First-principles data

An O atom (bonded to 1 In and 2 Zn; 2.79 Å from the defect) at an O vacancy (charge 0; the missing O was bonded to 2 Ga and 1 Zn; nearest metals Ga at 2.1 Å, Ga at 2.4 Å, Zn at 2.6 Å, In at 3.6 Å and In at 3.6 Å) in underdense amorphous InGaZnO4 of density 4.75 g/cm³ was studied in LAK on r²SCAN geometries (remark: such values missed their lab check; a learned potential made the glass), where its ¹⁷O quadrupole coupling C_Q (eQV_zz/h) equals 4.49 MHz.